PET-OMat-S (machine-learned potential) predicts that MnZrO3 [R-3] (ε_[1-100] = +0.8%, uniaxial) has a mean atomic volume of 12.7 Å³ per atom.

PET-OMat-S (machine-learned potential) gives CoNi2Cu2 [R-3m] (-1.5% biaxial strain parallel to (0001)) a mean atomic volume of 10.9 Å³ per atom.

PET-OMAD-S (machine-learned potential) gives ordered HfGe0.5Si0.5O4 [Pmmm] a mean atomic volume of 10.7 Å³ per atom.

GGA-PBE predicts that MnCoPd2 [Pmmm] has a mean atomic volume of 14.1 Å³ per atom.